Calculated properties

Compound  Case  Theory  Shortest Ti–N bond length [Å]  Ti-N bond length (max) [Å]  r(Ti_surf–C_ads) [Å]
clean TiN(100) slab  surface Ti atom (bonded to 5 N, and to C of the adsorbate; 0.1 Å below the adsorbate-free surface's top heavy atom) beside intact adsorbed CF2, adsorbed at an areal density of 0.86/nm²  r2SCAN+rVV10  2.00  2.29  2.12